Ba2CaMoO6 [C2/m]
functional: r²SCAN
formation energy from the elements: -3.0 eV per atom

BaMoS3 [Pm-3m]
functional: RPA@r2SCAN
formation energy from the elements: -1.3 eV per atom

AgCu7 [P2/m, monoclinic]
functional: GGA-PBEsol
formation energy from the elements: 0.1 eV per atom

Au2CoSn [P4/mmm, tetragonal]
functional: RPA@PBEsol
remark: doubtful: it includes the strain energy of another functional's geometry
formation energy from the elements: 0.1 eV per atom